First-principles data

crystal & space group & system & functional & remark & result \\
\hline
clean tungsten (110) surface & - & reaction Hf(NMe2)4 → Hf(NMe2)3* + NMe2* (Hf(NMe2)4 = tetrakis(dimethylamido)hafnium) at a full inhibitor layer of isopropanol (bound by iPrOH → C3H7O* + ½ H2; 4.0 per nm²), 1.48 nm² slab cell, gas phase at 10 Pa & transition-state theory on optB88-vdW//r²SCAN+rVV10 & not checked against measurements; from a constrained structure, not a true saddle; the product can fall back, so it assumes a further step that takes 1 s; with estimated vibrations & log10 of the net turnover frequency in s⁻¹ at 150 °C, neglecting competing reactions -35.9; log10 of the net turnover frequency in s⁻¹ at 250 °C, neglecting competing reactions -32.8; log10 of the net turnover frequency in s⁻¹ at 350 °C, neglecting competing reactions -30.7 \\
the aqueous cleavage of the Si-N bond of Si(NH2)2(OH)-NHSiH3 (a cluster model of silicon nitride) by HF with acetic acid & - & 3 further explicit waters, etchant at 1 mol/L, its parts already together, associative path & PBE0-D3(BJ)/SMD//B3LYP-D4 & this method missed its lab check; in ωB97M-V/SMD it lies below a neighboring minimum, so is no barrier from that side & G(TS2) − G(separated reactants) for H transfer at 25 °C -51.4 kJ/mol \\
an intermediate of the gas-phase ligand exchange Mo(CH2CHCH2)Cp(CO)2 + AlCl3 → Mo(CH2CHCH2)Cl(CO)2 + AlCpCl2 & - & singlet, with both the old and the new bonds & ωB97X-D3(BJ) & - & Mo–C separation for the bond that undergoes scission in the reaction 2.63 Å; MBO of the Mo–C bond that breaks in the reaction 0.56; Al–Cl separation for the bond that undergoes scission in the reaction 2.18 Å; MBO of the Al–Cl bond that breaks in the reaction 0.84; Mo-Cl bond distance (bond that forms during the reaction) 2.58 Å; Mo-Cl Mayer bond order (bond formed by the reaction) 0.46 \\
antipolar orthorhombic (Pbca) HfO2 with Si on 3.12% of the cation sites and uncompensated vacancies on 3.12% of the O sites & - & stress-free, one quasi-random Hf31SiO62 cell & r²SCAN+rVV10 & - & CN_eff(Si) 2.0; average bond length l$_{av}$ of Si 1.776 Å; CN_eff(Hf) 6.7; average bond length l$_{av}$ of Hf 2.130 Å; CN_eff(O) 3.4; average bond length l$_{av}$ of O 2.120 Å \\
wurtzite AlN co-doped with Mg (12.5% of cation sites) and Si (12.5% of cation sites) & - & fully relaxed, one Al$_{36}$Mg$_{6}$Si$_{6}$N$_{48}$ SQS, uniform switching through the layered hexagonal (P6_3/mmc) structure & DFT (LDA) & the same calculation in r2SCAN+rVV10 missed its lab check; real films switch at far lower fields & E$_{c}$ (intrinsic, max. path slope, forward) 28.0 MV/cm; theoretical intrinsic coercivity from the steepest slope of the polarization-reversal path, backward 28.0 MV/cm \\
Ir(111) with a terrace Br density of 1.0 per nm² & - & etch step *IrBr + *Br → IrBr2(g) (the Ir is an adatom, and takes Br from the terrace), 1.02 nm² surface cell & RPBE//r²SCAN+rVV10 & not checked against measurements & ΔE$_{rxn}$ before desorption of the products 0.12 eV \\
an isolated pair of neutral Co and Bi atoms & - & lowest electronic state found, spin-unrestricted & scalar-relativistic CCSD(T) & unlike r2SCAN's & number of spin-up minus spin-down electrons with the atoms 1 Å apart 0.00; number of spin-up minus spin-down electrons with the atoms 1.5 Å apart 0.00; number of spin-up minus spin-down electrons with the atoms 2.2 Å apart 2 \\
Si(001)-(2×1)-H surface with the in-plane lattice strained +1.5% from its unstrained value & - & reaction SiH2(g) + H* → SiH3* (insertion in a surface bond) at a surface Si atom, 2.44 nm² surface cell & r²SCAN+rVV10 & - & d_Si-Si (new bond, final state) 2.34 Å; new Si-H bond length in the product 1.49 Å \\
clean molybdenum (110) surface & - & reaction [C5H7O2]* + Hf(NMe2)4 → NMe2* + [C5H7O2]Hf(NMe2)3* (Hf(NMe2)4 = tetrakis(dimethylamido)hafnium) at a full inhibitor layer of acetylacetone (enol) (bound by Hacac → C5H7O2* + ½ H2; 3.3 per nm²), less one molecule per cell,, 1.54 nm² supercell & r²SCAN+rVV10 & the reference layer relaxed to a lower form & q$_{B}$(reacting Mo, TS) from Bader charge analysis 0.17 e; q$_{B}$(reacting O, TS) from Bader charge analysis -1.16 e; q$_{B}$(reacting Hf, TS) from Bader charge analysis 2.51 e; q$_{B}$(reacting N, TS) from Bader charge analysis -1.19 e \\
the gas-phase abstraction TiBr4 + SiH3 → TiBr3 + SiH3Br & - & - & PW6B95-D3(BJ)//ωB97X-D3(BJ) & the same calculation in ωB97M-V missed its lab check on transition metals' reaction enthalpies & enthalpy change from reactants to products at 298 K -88.8 kJ/mol \\
combined attack of H$_{3}$PO$_{4}$ and H$_{3}$O⁺ on a Si(OH)$_{3}$-OSiH$_{3}$ cluster representing SiO$_{2}$ with Si–O bond rupture in aqueous medium & - & associative mechanism, 3 additional explicit waters, preformed etchant complex at 1 mol/L & ωB97M-V/SMD//B3LYP-D4 & this method missed its lab check & E$_{elec}$(RC) rel. to isolated reactants -52.0 kJ/mol; electronic energy of the first saddle point (Si–O bond making with 2 H transfers) relative to the separated-reactant asymptote -3.8 kJ/mol; electronic energy of INT1 (adduct) relative to the isolated reactants -25.5 kJ/mol; electronic energy of the second transition state (hydrogen transfer) with respect to the isolated reactants -2.1 kJ/mol; ΔE$_{elec}$ of INT2 (adduct) vs. separated reactants -9.1 kJ/mol; ΔE‡_elec (separated reactants → TS3, Si–O bond rupture with H transfer) 8.0 kJ/mol \\
4H-SiC & P63mc & Mn on Si's site, 4H polytype, charge -1, spin 2, on the quasi-cubic site of Si, about Cs symmetry, nucleus: C with 3 Si at 1.83 to 1.87 Å and 1 Mn at 2.01 Å, 2.01 Å from the atom with the most spin & DFT-HSE06 & - & ¹³C Fermi contact term a -10.5 MHz; axial component b of the carbon-13 hyperfine tensor (A∥ = a + 2b) -1.49 MHz; net unpaired spin inside the atomic Voronoi polyhedron -0.042 electrons; s-projected spin magnetization within the atom's PAW sphere -0.007 electrons; net p-electron spin within the atom's projector augmented-wave sphere -0.045 electrons \\